Calculated properties

Compound  System  Theory  Remark  Result
a free-standing (001) film of 6 cation layers cut from polar orthorhombic (Pca21) Hf0.5Zr0.5O2  polar axis c, Hf and Zr in alternate planes, 1×2 cell, with 2 × (OH⁻ added on the positive face and H⁺ added on the negative face), doped with 1 La for Hf and 1 F for O per 53 Å² cell, dopants in the outermost cation layer at the polarization's positive face  r2SCAN+rVV10  not checked against measurements  mean Δ bond vector, doped vs undoped, cation layer 1 from the positive end of the polarization 0.27 Å; mean Δ bond vector, doped vs undoped, cation layer 2 from the positive end of the polarization 0.14 Å; mean Δ bond vector, doped vs undoped, cation layer 3 from the positive end of the polarization 0.04 Å; mean Δ bond vector, doped vs undoped, cation layer 4 from the positive end of the polarization 0.02 Å; mean Δ bond vector, doped vs undoped, cation layer 5 from the positive end of the polarization 0.00 Å; mean Δ bond vector, doped vs undoped, cation layer 6 from the positive end of the polarization 0.00 Å
a free-standing (-111) film of 6 cation layers cut from monoclinic (P21/c) HfO2  2×1 cell, bare, doped with 2 La for Hf and 1 O vacancy per 87 Å² cell, dopants in the outermost cation layer  r2SCAN+rVV10  not checked against measurements  mean doping-induced bond-vector change in cation layer 1 from the dopant-side face 0.35 Å; mean doping-induced bond-vector change in cation layer 2 from the dopant-side face 0.08 Å; mean doping-induced bond-vector change in cation layer 3 from the dopant-side face 0.02 Å; mean doping-induced bond-vector change in cation layer 4 from the dopant-side face 0.01 Å; mean doping-induced bond-vector change in cation layer 5 from the dopant-side face 0.00 Å; mean doping-induced bond-vector change in cation layer 6 from the dopant-side face 0.00 Å
free-standing (1̄11) slab of monoclinic (P21/c) HfO₂ with 6 cation layers  bare, doped with 2 Dy for Hf and 1 O vacancy per 44 Å² cell, dopants in the outermost cation layer  r2SCAN+rVV10  not checked against measurements  mean doping-induced bond-vector change in cation layer 1 from the dopant-side face 0.45 Å; mean doping-induced bond-vector change in cation layer 2 from the dopant-side face 0.08 Å; mean doping-induced bond-vector change in cation layer 3 from the dopant-side face 0.02 Å; mean doping-induced bond-vector change in cation layer 4 from the dopant-side face 0.01 Å; mean doping-induced bond-vector change in cation layer 5 from the dopant-side face 0.01 Å; mean doping-induced bond-vector change in cation layer 6 from the dopant-side face 0.01 Å
free-standing (111) slab of monoclinic (P21/c) HfO₂ with 6 cation layers  bare, doped with 1 Ti for Hf per 49 Å² cell, dopants in the outermost cation layer  r2SCAN+rVV10  not checked against measurements  mean doping-induced bond-vector change in cation layer 1 from the dopant-side face 0.19 Å; mean doping-induced bond-vector change in cation layer 2 from the dopant-side face 0.04 Å; mean doping-induced bond-vector change in cation layer 3 from the dopant-side face 0.01 Å; mean doping-induced bond-vector change in cation layer 4 from the dopant-side face 0.01 Å; mean doping-induced bond-vector change in cation layer 5 from the dopant-side face 0.00 Å; mean doping-induced bond-vector change in cation layer 6 from the dopant-side face 0.00 Å
T-phase (P42/nmc) ZrO₂ (101) film with 6 layers of metal ions and vacuum on both sides  indexed on a 3.6 × 3.6 × 5.2 Å cell, bare, doped with 1 Be for Zr and 1 O vacancy per 45 Å² cell, dopants in the second cation layer  r2SCAN+rVV10  not checked against measurements; the doped film is only metastable  mean doping-induced bond-vector change in cation layer 1 from the dopant-side face 0.55 Å; mean doping-induced bond-vector change in cation layer 2 from the dopant-side face 0.53 Å; mean doping-induced bond-vector change in cation layer 3 from the dopant-side face 0.18 Å; mean doping-induced bond-vector change in cation layer 4 from the dopant-side face 0.05 Å; mean doping-induced bond-vector change in cation layer 5 from the dopant-side face 0.03 Å; mean doping-induced bond-vector change in cation layer 6 from the dopant-side face 0.06 Å
a free-standing (10-10) film of 6 cation layers cut from wurtzite (P63mc) GaN  2×1 cell, bare, doped with 1 Sc for Ga per 33 Å² cell, dopants in the outermost cation layer  r2SCAN+rVV10  not checked against measurements  mean doping-induced bond-vector change in cation layer 1 from the dopant-side face 0.15 Å; mean doping-induced bond-vector change in cation layer 2 from the dopant-side face 0.02 Å; mean doping-induced bond-vector change in cation layer 3 from the dopant-side face 0.01 Å; mean doping-induced bond-vector change in cation layer 4 from the dopant-side face 0.00 Å; mean doping-induced bond-vector change in cation layer 5 from the dopant-side face 0.00 Å; mean doping-induced bond-vector change in cation layer 6 from the dopant-side face 0.00 Å
free-standing (1̄11) slab of monoclinic (P21/c) ZrO₂ with 6 cation layers  with 2 H2O taken up on each face, doped with 2 Al for Zr and 1 O vacancy per 44 Å² cell, dopants in the middle layers  r2SCAN+rVV10  not checked against measurements  layer-resolved mean bond-vector change on doping, cation layer 1 from either surface, face-averaged 0.07 Å; layer-resolved mean bond-vector change on doping, cation layer 2 from either surface, face-averaged 0.14 Å; layer-resolved mean bond-vector change on doping, cation layer 3 from either surface, face-averaged 0.38 Å